Computed values

Compound	Space group	Case	Functional	Remark	Electron affinity [eV]
In2S3	R-3c	(10-10) surface, 3.8 Å film	sX-LDA	-	4.5
ordered HfS0.2Se1.6Te0.2	#8	2D slab, 1 monolayer	r2SCAN+D3(BJ)	-	4.9
WSTe	P63mc	sheet, 2 layers	r2SCAN	doubtful	3.0
CaTlTeI	-	substitutional selenium on the iodine site in a sheet, substitution level 1/9	r2SCAN+D3(BJ)	doubtful	5.8
(100)-oriented ordered PbSe0.5Te0.5 surface	#141	9.4 Å thick film	HSE06	-	3.6
Re2SSeTe2	P-1	sheet, 2 layers	LDA	-	4.3
ordered Cd0.5Zn0.5S	-	(110)-oriented slab, ~10 Å slab cut parallel to {21-30} of the hexagonal parent structure, with Se occupying the outermost S sites	HISS	-	3.7
GeSi5	P2/c	(001) surface, 12.3 Å film, hydrogen-capped	PBEsol	-	3.9
(010)-oriented Pb3TeO4I2 surface	#38	8.6 Å thick film	HISS+SOC	-	4.8
(10-10)-oriented Cs2CaCdI6 surface	#164	14.3 Å thick film	PBEsol+D3(BJ)	-	3.0
(11-20)-oriented ordered Mg0.25Hg0.5Zn0.25S surface	#160	8.0 Å thick film	HISS	-	4.0
La2Ti2O7	-	(110) film, about 12 Å thick (on the ordered crystal's own axes), with Se for the outermost O	PBEsol	-	3.5